Simulation summary

formula; space group; case; method; result
Au2AgPb; P-6m2; at 0.5 GPa; PET-OMAD-S (machine-learned potential); V/N 22.3 A^3/atom
K2TeCl6; P2_1/c; -; DFT-r2SCAN; average distance from the Te site to its 6 nearest neighbors 2.555 Å